| crystal | system | theory | mean antimony–ligand oxygen bond length [Å] | average antimony–hydroxide bond distance [Å] | number of solute–H···OH₂ hydrogen bonds to the outer waters | H-bond count with outer waters (solute as acceptor) |
|---|---|---|---|---|---|---|
| aqueous [Sb(H3SiO4)(OH)2] | trigonal pyramidal, singlet, ligand bound by 1 O, protonated at O ×3; ligand, in any protonation state: silicate | B3LYP-D4/C-PCM with 12 explicit outer waters | 1.998 | 2.027 | 4 | 5 |